Calculated properties

tetragonal-phase ZrO2 (P42/nmc) with substitutional nitrogen on 6.25% of the anion sublattice and 3.12% of oxygen sites left empty as compensating vacancies (Zr32O58N4 cell at its equilibrium lattice parameters) was studied in HSE06 hybrid DFT (remark: not checked against measurements), where its calculated band gap Eg (counting any defect levels) equals 4.90 eV.
Within HSE06 on r²SCAN+rVV10 geometries, tetragonal P42/nmc ZrO2 with Fe substituting 18.8% of the cation sites and charge-compensating vacancies on 4.69% of the O sites (zero pressure, one Zr26Fe6O61 SQS) (remark: not checked against measurements; the tetragonal cell is distorted, and is tetragonal only on average; an electronic state is unsure) is found to have a calculated band gap Eg (counting any defect levels) of 3.44 eV.
As measured, TiCaO3 (Pnma) has a band gap of 3.46 eV (orthorhombic perovskite). Within DD-PBE0 on r²SCAN+rVV10 geometries, perovskite TiCaO3 (space group Pnma) is found to have a calculated band gap Eg of 3.86 eV.
Within HSE06 hybrid DFT, tetragonal HfO2 (P42/nmc) whose cation sites are 6.25% La and 6.25% Al and whose O sites are 3.12% vacant for charge compensation (zero pressure, one Hf28La2Al2O62 SQS) (remark: not checked against measurements; the tetragonal cell is distorted, and is tetragonal only on average) is found to have a calculated band gap Eg (counting any defect levels) of 5.66 eV.
layered hexagonal GaN doped with 16.7 cat% Lu, held flat (wz (0001) in-plane lattice, ε∥ = +3%, 1 SQS, Ga40Lu8N48) was studied in DFT-LDA (remark: the same calculation in HSE06 missed its lab check), where its calculated band gap Eg (counting any defect levels) equals 1.49 eV.
layered hexagonal GaN doped with 16.7 cat% B, held flat (zero pressure, one Ga40B8N48 SQS) was studied in DFT-LDA (remark: the same calculation in HSE06 missed its lab check), where its calculated band gap Eg (counting any defect levels) equals 1.81 eV.
tetragonal (P42/nmc) HfO2 with Y on 6.25% of the cation sites, compensating vacancies on 1.56% of the O sites and uncompensated vacancies on 1.56% of the O sites (stress-free, one quasi-random Hf30Y2O62 cell) was studied in HSE06 hybrid DFT (remark: not checked against measurements; the tetragonal cell is distorted, and is tetragonal only on average), where its calculated band gap Eg (counting any defect levels) equals 2.43 eV.
Within DFT (PBEsol), tetragonal (P42/nmc) ZrO2 with Gd on 3.12% of the cation sites and Ta on 3.12% of the cation sites (stress-free, one quasi-random Zr30GdTaO64 cell) (remark: not checked against measurements; 4f levels left out) is found to have a calculated band gap Eg (counting any defect levels) of 3.94 eV.
layered hexagonal ZnO doped with 16.7 cat% Mg, held flat (wz (0001) in-plane lattice, ε∥ = -3%, 1 SQS, Zn40Mg8O48) was studied in r2SCAN meta-GGA (remark: the same calculation in HSE06 missed its lab check), where its calculated band gap Eg (counting any defect levels) equals 1.49 eV.
Within HSE06 on r²SCAN+rVV10 geometries, zinc blende GaN with Si on 18.8% of the cation sites and compensating vacancies on 6.25% of the cation sites (stress-free, one quasi-random Ga36Si9N48 cell) (remark: this method missed its lab check) is found to have a calculated band gap Eg (counting any defect levels) of 2.49 eV.
Within DFT-LDA, the antipolar Pbca phase of HfO2 (polar-phase (001) in-plane lattice, ε∥ = 0%, this phase in its lowest-energy epitaxial orientation) (remark: not checked against measurements) is found to have a calculated band gap Eg of 4.31 eV.
polar orthorhombic (Pca21) Hf0.5Zr0.5O2 with Y on 6.25% of the cation sites, Sc on 6.25% of the cation sites and compensating vacancies on 3.12% of the O sites (stress-free, one quasi-random Hf14Zr14Y2Sc2O62 cell, uniform polarization reversal through the tetragonal structure) was studied in HSE06 on r²SCAN+rVV10 geometries (remark: the polar phase is strongly distorted), where its calculated band gap Eg (at the transition state) equals 5.38 eV.